[LDA] SnGe5Se5Te (space group P3m1, No. 156), P = 1.5 GPa (remark: doubtful: the k-points may have missed a band edge, or a crossing of bands): theoretical minimum direct energy gap = 0.409 eV
[PET-MAD-S 1.6 (machine-learned potential)] Sr2Zn2Al (space group Immm): ΔEf = -0.27 eV per atom
[revM11] SiGe (space group Pmma), +4.5% biaxial strain in the (010) plane (remark: doubtful: the step to a band edge, which was taken from another method's bands, may not hold here): theoretical minimum direct energy gap = 4.615 eV
[PBEsol] Rb2AuBr3Cl (space group Amm2, No. 38): mean atomic volume = 35.2 A^3/atom
[PBEsol] Mo2C (space group P-3m1, No. 164): DOS near EF (about ±0.2 eV) = 0.472 states/eV per atom, ⟨vF⟩ = 6.392 10⁵ m/s
[r2SCAN+SOC] V3GeS8 (space group Immm, No. 71): magnetic moment per atom = 0.25 μ_B/atom
[LDA] Cu3In4 (space group R-3m, No. 166) (remark: doubtful: it includes the strain energy of another functional's geometry): ΔEf = 0.05 eV per atom
[PBEsol] InGaAlP3 (space group Cc, No. 9) (remark: doubtful): CBM effective mass = 0.35 m₀
[HSE06] HfZrZnIn (space group I4/mmm, No. 139), P = 5 GPa: DOS near EF (about ±0.2 eV) = 0.617 states/eV per atom
[HSE06] Ni3Sn (space group P6_3/mmc, No. 194), (10-10) plane strained biaxially by +1.6%, remaining dimensions unchanged (remark: without LO-TO splitting): maximum zone-center phonon frequency (no LO-TO splitting) = 244 cm⁻¹
[AM05] MgAgZn (space group P-6m2, No. 187): mean atomic volume = 17.1 A^3/atom
[r2SCAN] Hf2Pt2GeSn (space group R3m, No. 160): εs = 19.0
[r2SCAN] AcScWO6 (space group P312, No. 149): CBM effective mass = 2.23 m₀
[HSE06] Sn2Pb3Se2Te3 (space group R3m, No. 160) (remark: doubtful: it includes the strain energy of another functional's geometry): ΔEf = -0.44 eV per atom
[r2SCAN] SnHg3S4 (space group P-43m, No. 215): lowest zone-center optical phonon frequency (negative if imaginary) = 14.33 cm⁻¹
[PBEsol] NiPtAg2O4 (space group P2/m, No. 10), -3% [010] uniaxial strain (remark: doubtful: the gap is so narrow that the bands may be crossed or inverted): theoretical Eg = 0.12 eV